Calculated properties

CBr4N2S3 (space group Pna21), at p = 3 GPa by rVV10 => softest optical mode frequency at q = 0 (negative if unstable) 38.05 cm⁻¹
HfTiPd2Ge4 (space group P4mm) by MACE-MPA-0 (machine-learned potential) => softest optical mode frequency at q = 0 (negative if unstable) 70.25 cm⁻¹
Sc4FeSeS2 (space group P2/m) by SevenNet-l3i5 (machine-learned potential) => softest optical mode frequency at q = 0 (negative if unstable) 46.95 cm⁻¹
Sr2LiAl7 (space group P-4m2) by MACE-MPA-0 (machine-learned potential) => softest optical mode frequency at q = 0 (negative if unstable) 72.78 cm⁻¹
K2SnI6 (space group Fm-3m) by DFT (PBEsol) => softest optical mode frequency at q = 0 (negative if unstable) -32.54 cm⁻¹
Fe5CoNi4 (space group Cmmm) by EAM (force field) => softest optical mode frequency at q = 0 (negative if unstable) 119.4 cm⁻¹
Sc4YN5 (space group I4/m) by MACE-MPA-0 (machine-learned potential) => softest optical mode frequency at q = 0 (negative if unstable) 195.0 cm⁻¹
Al4NPAs2 (space group P-4m2) by MACE-MPA-0 (machine-learned potential) (remark: doubtful: it relaxed to a cell whose proportions differ from the given one's by over 8%) => softest optical mode frequency at q = 0 (negative if unstable) 78.52 cm⁻¹
Ti4IrZn3 (space group Pmmm) by DFT (PBEsol) => softest optical mode frequency at q = 0 (negative if unstable) 80.15 cm⁻¹
Sr3ZnS4 (space group P4/mmm) by PET-OMat-S+D3(BJ) (machine-learned potential) => softest optical mode frequency at q = 0 (negative if unstable) -164.2 cm⁻¹
Na2ScCoO4 (space group P2/m) by MACE-MPA-0 (machine-learned potential) => softest optical mode frequency at q = 0 (negative if unstable) 74.21 cm⁻¹
IrAg2Ni (space group I4/mmm) by PET-OMat-S (machine-learned potential) => softest optical mode frequency at q = 0 (negative if unstable) 85.47 cm⁻¹
Sr2Au2PAs (space group P-6m2) by PBEsol+D3 => softest optical mode frequency at q = 0 (negative if unstable) 44.78 cm⁻¹
weberite-type La3NbO7 (space group Pnma), biaxial ε_∥ = -2.4%, (100) plane by r2SCAN meta-GGA => softest optical mode frequency at q = 0 (negative if unstable) 47.92 cm⁻¹, ε_∞ (isotropic average) 4.646, direction-averaged n(0) 2.155
Sr3Ca3Si10 (space group C2) by PET-OMat-S (machine-learned potential) => softest optical mode frequency at q = 0 (negative if unstable) 72.02 cm⁻¹
Ba3Pb2Si2 (space group Immm) by PET-OMat-S (machine-learned potential) => softest optical mode frequency at q = 0 (negative if unstable) -39.62 cm⁻¹
Zr6W (space group R-3) by PET-OMAD-S (machine-learned potential) => softest optical mode frequency at q = 0 (negative if unstable) 66.73 cm⁻¹
Mn2CrB6 (space group P6/mmm) by MACE-MPA-0 (machine-learned potential) => softest optical mode frequency at q = 0 (negative if unstable) 133.6 cm⁻¹
Co7Ni2Cu (space group P3m1) by EAM (force field) => softest optical mode frequency at q = 0 (negative if unstable) 40.84 cm⁻¹
Y2MnZn4Ga3 (space group P-4m2) by DFT (PBEsol) => softest optical mode frequency at q = 0 (negative if unstable) 67.57 cm⁻¹
SrMgS2 (space group Pmmn) by MACE-MPA-0 (machine-learned potential) => softest optical mode frequency at q = 0 (negative if unstable) 61.02 cm⁻¹
In3GaP4 (space group Amm2), biaxial ε_∥ = +2.25%, (001) plane by DFT (PBEsol) => softest optical mode frequency at q = 0 (negative if unstable) 52.98 cm⁻¹
C4H8N10O8 (space group P-1), at p = 3 GPa by PET-OMat-S+D3(BJ) (machine-learned potential) => softest optical mode frequency at q = 0 (negative if unstable) 80.23 cm⁻¹
U2NiHgSn2 (space group P-6m2) by PET-OMat-S (machine-learned potential) => softest optical mode frequency at q = 0 (negative if unstable) 36.74 cm⁻¹
Rh2CoGe (space group I4/mmm) by DFT (PBEsol) => softest optical mode frequency at q = 0 (negative if unstable) 106.1 cm⁻¹
CuV3O8 (space group C2/m) by SevenNet-l3i5 (machine-learned potential) => softest optical mode frequency at q = 0 (negative if unstable) -367.8 cm⁻¹
SrAgTeI (space group P4/nmm) by PET-OMat-S (machine-learned potential) => softest optical mode frequency at q = 0 (negative if unstable) 16.15 cm⁻¹
TiNbMn2 (space group P4/mmm) by SevenNet-0 (machine-learned potential) => softest optical mode frequency at q = 0 (negative if unstable) 88.16 cm⁻¹
Rb2Sn2SbBi (space group P3m1) by SevenNet-l3i5 (machine-learned potential) => softest optical mode frequency at q = 0 (negative if unstable) 18.55 cm⁻¹
OsInO4 (space group P21/c) by MACE-MPA-0 (machine-learned potential) => softest optical mode frequency at q = 0 (negative if unstable) 74.55 cm⁻¹
Sc4InGaN2 (space group P-6m2) by MACE-MPA-0 (machine-learned potential) => softest optical mode frequency at q = 0 (negative if unstable) 56.98 cm⁻¹
ZrCo5 (space group F-43m) by PET-OMat-S (machine-learned potential) => softest optical mode frequency at q = 0 (negative if unstable) 101.6 cm⁻¹